Calculated properties

We ran DFT-r2SCAN on CaGa$_2$SiN$_4$ (#121) (under 12 GPa pressure) and found that its relative change in volume ΔV/V$_0$ is -7.631 %.
When MgLaIr2Ge2 (P-3m1) is calculated with DFT-PBEsol, the N(E) within ~0.2 eV of E$_F$ is 0.498 states/eV per atom, the isotropic shear modulus μ (Hill approximation) is 59.30 GPa, the Hill-averaged Young's modulus is 152.9 GPa, the c$_{11}$ is 238.2 GPa, the c$_{12}$ is 90.96 GPa and the c$_{13}$ is 71.81 GPa.
We ran r²SCAN+D3(BJ)-ATM on CaBaO2 (P6_3/mmc) and found that its E$_{form}$ is -2.98 eV atom⁻¹.
When Ir$_3$In$_2$Al (#123) is calculated with DFT-r2SCAN, the average volume per atom is 15.7 Å³/atom.
When cadmium aluminum oxide (#111) is calculated with DFT (LDA), the average volume per atom is 12.7 Å³/atom.
When V$_2$TiWS$_8$ (#25) is calculated with PBEsol+SOC, the magnetization M is 0.11 μB per atom.
When Al$_2$SiS (#122) is calculated with revTPSS (remark: doubtful: it includes the strain energy of another functional's geometry), the E$_{form}$ is -0.33 eV atom⁻¹.
When Li2HgBr4 (I-42m) (at 0.5 GPa) is calculated with PBEsol+D3(BJ), the static relative permittivity is 6.9.
When AgInZrTe$_3$ (#11) is calculated with DFT (LDA) (remark: doubtful: it includes the strain energy of another functional's geometry), the E$_{form}$ is -0.46 eV atom⁻¹.
We ran PBEsol0 on MgHgS$_2$ (#160) (under 3 GPa pressure) and found that its theoretical smallest valence-to-conduction band gap at the same k-point is 2.395 eV.
When KGeAs (#156) is calculated with PBEsol+D3 (remark: doubtful: the gap is so narrow that the bands may be inverted), the hole effective mass m$_h$* harmonically averaged over directions is 0.241 m0.
We ran DFT-PBEsol on MgCd$_2$ZnS$_4$ (#111) and found that its zero-frequency electronic refractive index (directional average) is 2.374.